Computed values

formula & space group & system & method & remark & result \\
\hline
wurtzite GaN & - & nearest-neighbor Li$_{\mathrm{Ga}}$–Zn$_{\mathrm{Ga}}$ pair, spin-polarized, total moment 1 μB at charge state 0 and 2 μB at charge state -1, not the lowest-energy structure but a metastable one at charge state -1 & HISS & - & mass-weighted displacement ΔQ between the charge states (0/-1) 3.20 amu^½ Å; largest displacement of an atom between the charge states (0/-1) 0.32 Å \\
monoclinic HfO2 & P21/c & Nb on Hf's site next to interstitial H, net spin 1 μB at charge +1 and 0 μB at charge 0, in a metastable form at charge +1 & r²SCAN & - & mass-weighted displacement ΔQ between the charge states (+1/0) 4.80 amu^½ Å; largest displacement of an atom between the charge states (+1/0) 1.10 Å \\
monoclinic ZrO$_2$ & - & Sc$_{\mathrm{Zr}}$, spin-polarized, total moment 2 μB at charge state +1 and 1 μB at charge state 0, not the lowest-energy structure but a metastable one at charge state 0 & HSE & the same atoms are lower as another defect & mass-weighted displacement ΔQ between the charge states (+1/0) 2.70 amu^½ Å; largest displacement of an atom between the charge states (+1/0) 0.22 Å \\
α-quartz SiO2 & P3221 & vacancy of Si next to interstitial H, net spin 1 μB at charge 0 and 0 μB at charge -1, in a metastable form at charge 0 and -1 & HSE & - & mass-weighted displacement ΔQ between the charge states (0/-1) 3.08 amu^½ Å; largest displacement of an atom between the charge states (0/-1) 0.41 Å \\